According to r2SCAN, triclinic Li3Al(BO3)2 (space group P-1) (at T = 300 K) has a median mean free path (MFP) of heat-conducting phonons of 33 nm, a median group speed of heat-conducting phonon modes of 3.8 km s⁻¹ and a τ_median of heat-conducting phonons of 7.1 ps.
According to r2SCAN, Cu2ZnMnS4 (space group I-42m) (at 300 K) has a median mean free path (MFP) of heat-conducting phonons of 150 nm, a median group speed of heat-conducting phonon modes of 2.5 km s⁻¹ and a τ_median of heat-conducting phonons of 58 ps.
According to r²SCAN+rVV10, tetragonal In2GeTe (space group I-42d) (at T = 600 K) has a median mean free path (MFP) of heat-conducting phonons of 41 nm, a median group speed of heat-conducting phonon modes of 1.7 km s⁻¹ and a τ_median of heat-conducting phonons of 24 ps.
At the r²SCAN+U level, monoclinic CaLaCrTiO6 (space group Pc) (at T = 600 K) shows a median mean free path (MFP) of heat-conducting phonons of 30 nm, a median group speed of heat-conducting phonon modes of 3.8 km s⁻¹ and a τ_median of heat-conducting phonons of 5.4 ps.
At the r2SCAN level, Cs4KLiGa2F12 (space group R-3m) (at 300 K) shows a median mean free path (MFP) of heat-conducting phonons of 11 nm, a median group speed of heat-conducting phonon modes of 1.8 km s⁻¹ and a τ_median of heat-conducting phonons of 6.0 ps.
At the r2SCAN level, orthorhombic ZnMnCrS4 (space group Imma) (at T = 600 K) shows a median mean free path (MFP) of heat-conducting phonons of 47 nm, a median group speed of heat-conducting phonon modes of 3.3 km s⁻¹ and a τ_median of heat-conducting phonons of 13 ps.
At the r2SCAN level, orthorhombic Mg2ZnSb2 (space group Ibam) (at T = 300 K) shows a median mean free path (MFP) of heat-conducting phonons of 21 nm, a median group speed of heat-conducting phonon modes of 2.0 km s⁻¹ and a τ_median of heat-conducting phonons of 9.2 ps.
According to r2SCAN, rhombohedral RbLuO2 (space group R-3m) (at T = 600 K) has a median mean free path (MFP) of heat-conducting phonons of 9.3 nm, a median group speed of heat-conducting phonon modes of 2.5 km s⁻¹ and a τ_median of heat-conducting phonons of 3.8 ps.
At the r2SCAN level, β-RuP4 (at T = 600 K) shows a median mean free path (MFP) of heat-conducting phonons of 55 nm, a median group speed of heat-conducting phonon modes of 4.3 km s⁻¹ and a τ_median of heat-conducting phonons of 11 ps.
According to r²SCAN+U, orthorhombic ZnGaCrO4 (space group Imma) (at T = 300 K) has a median mean free path (MFP) of heat-conducting phonons of 210 nm, a median group speed of heat-conducting phonon modes of 3.8 km s⁻¹ and a τ_median of heat-conducting phonons of 43 ps.
According to r2SCAN, rhombohedral Ba3Ir2O9 (space group R-3c) (at T = 600 K) has a median mean free path (MFP) of heat-conducting phonons of 5.6 nm, a median group speed of heat-conducting phonon modes of 2.0 km s⁻¹ and a τ_median of heat-conducting phonons of 2.7 ps.
At the r²SCAN+U level, rhombohedral SrNi(SeO4)2 (space group R-3) (at T = 300 K) shows a median mean free path (MFP) of heat-conducting phonons of 6.0 nm, a median group speed of heat-conducting phonon modes of 2.1 km s⁻¹ and a τ_median of heat-conducting phonons of 2.4 ps.
According to r²SCAN+U, triclinic La4FeGa3O12 (space group P-1) (at T = 300 K) has a median mean free path (MFP) of heat-conducting phonons of 38 nm, a median group speed of heat-conducting phonon modes of 3.0 km s⁻¹ and a τ_median of heat-conducting phonons of 12 ps.
At the r²SCAN+rVV10 level, orthorhombic BaS3 (space group P21212) (at T = 300 K) shows a median mean free path (MFP) of heat-conducting phonons of 14 nm, a median group speed of heat-conducting phonon modes of 2.1 km s⁻¹ and a τ_median of heat-conducting phonons of 5.8 ps.
At the r2SCAN level, Y3MnInS7 (space group P63) (at 300 K) shows a median mean free path (MFP) of heat-conducting phonons of 24 nm, a median group speed of heat-conducting phonon modes of 2.5 km s⁻¹ and a τ_median of heat-conducting phonons of 8.2 ps.
According to r2SCAN, triclinic Ca2AlTiSi2O9F (space group P1) (at T = 600 K) has a median mean free path (MFP) of heat-conducting phonons of 2.7 nm, a median group speed of heat-conducting phonon modes of 3.4 km s⁻¹ and a τ_median of heat-conducting phonons of 0.78 ps.
At the r2SCAN level, monoclinic Ti3O3N2 (space group Cm) (at T = 300 K) shows a median mean free path (MFP) of heat-conducting phonons of 61 nm, a median group speed of heat-conducting phonon modes of 4.4 km s⁻¹ and a τ_median of heat-conducting phonons of 10 ps.
At the r2SCAN level, monoclinic CuCdGaS3 (space group Cm) (at T = 600 K) shows a median mean free path (MFP) of heat-conducting phonons of 52 nm, a median group speed of heat-conducting phonon modes of 2.4 km s⁻¹ and a τ_median of heat-conducting phonons of 20 ps.
According to r²SCAN+rVV10, tetragonal HgCdSe2 (space group P-4m2) (at T = 300 K) has a median mean free path (MFP) of heat-conducting phonons of 4.8 nm, a median group speed of heat-conducting phonon modes of 1.3 km s⁻¹ and a τ_median of heat-conducting phonons of 3.2 ps.
According to r2SCAN, tetragonal BiGaCrO6 (space group P42nm) (at T = 600 K) has a median mean free path (MFP) of heat-conducting phonons of 14 nm, a median group speed of heat-conducting phonon modes of 3.0 km s⁻¹ and a τ_median of heat-conducting phonons of 3.8 ps.
At the r2SCAN level, cubic MgTiRhGa (space group F-43m) (at T = 600 K) shows a median mean free path (MFP) of heat-conducting phonons of 11 nm, a median group speed of heat-conducting phonon modes of 2.9 km s⁻¹ and a τ_median of heat-conducting phonons of 3.3 ps.
According to r²SCAN+rVV10, LuSBr (space group Pmmn) (at 300 K) has a median mean free path (MFP) of heat-conducting phonons of 27 nm, a median group speed of heat-conducting phonon modes of 1.8 km s⁻¹ and a τ_median of heat-conducting phonons of 16 ps.
According to r²SCAN+U, Ba4LaMn3O12 (space group R-3m) (at 300 K) has a median mean free path (MFP) of heat-conducting phonons of 3.0 nm, a median group speed of heat-conducting phonon modes of 2.1 km s⁻¹ and a τ_median of heat-conducting phonons of 1.8 ps.
At the r²SCAN+U level, rhombohedral WMoF6 (space group R-3) (at T = 300 K) shows a median mean free path (MFP) of heat-conducting phonons of 21 nm, a median group speed of heat-conducting phonon modes of 2.9 km s⁻¹ and a τ_median of heat-conducting phonons of 7.0 ps.